DFT results

K3WS4 in I-43m, neutral antisite sulfur on the tungsten sublattice, 32-atom cell / r2SCAN+SOC / N(E) within ~0.4 eV of E_F: 0.412 states/eV per atom
Ca5AuZn4 (110) in P4/mmm, 7.6 Å film / SG4 / N(E) within ~0.2 eV of E_F: 0.813 states/eV per atom
BaCa6 (10-10) in R-3, 4.7 Å film / optPBE-vdW / N(E) within ~0.2 eV of E_F: 1.957 states/eV per atom
In4AlP3Sb2 in I-4m2 / r2SCAN+D3(BJ)-ATM / formation energy from the elements: -0.3 eV/atom
K3CrO8 in I-42m, neutral potassium vacancy defect (8-fold site), 24-atom cell / DFT (r2SCAN) (remark: doubtful) / M_tot per cell: 1 Bohr magnetons
CaTi2O4 in Cmcm / GAM / N(E) within ~0.4 eV of E_F: 0.509 states/eV per atom
Ga2ScAlO6 in R3 / DFT (r2SCAN) / transverse sound velocity v_t of the polycrystalline aggregate: 4.483 km s⁻¹ / θ_D from elastic constants: 693.7 K
wurtz-stannite Ag2CdSiS4, cadmium-site zinc, 1 in 4 / DFT (r2SCAN) / substitution energy: -0.2 eV